First-principles data

- Y2Rh2Zn (space group Immm, #71): r²SCAN net spin moment 0.0 μB per atom